First-principles data

a Si dangling bond (backed by three O) with added F near the interface of SiO2 on Si0.75Ge0.25(001) strained to Si, 3.6 Å into the amorphous SiO2 from interface 2; HSE06 (remark: one site in one model; the site was built around H, so may be tight; a lower structure may be missing; not checked against measurements); E_bind(F) referenced to F interstitial 5.3 Å deep in a-SiO₂, EF = EV of Si₀.₇₅Ge₀.₂₅, positive for binding 4.29 eV; binding energy of F referenced to interstitial F (5.3 Å into the amorphous SiO₂), Fermi energy at mid-gap of Si₀.₇₅Ge₀.₂₅, positive = bound 3.83 eV; F binding energy, EF at the bottom of the Si₀.₇₅Ge₀.₂₅ conduction band, reference interstitial F 5.3 Å into amorphous SiO₂, positive when bound 3.38 eV